SevenNet-0 (machine-learned potential) gives Ca3SnTa4O14 (R-3m, #166) (remark: doubtful: the cell and its end members may not have kept one structure) a ΔE_mix vs. Fd-3m Ca2Ta2O7 and Fd-3m Sn2Ta2O7 of -4.636 meV/atom.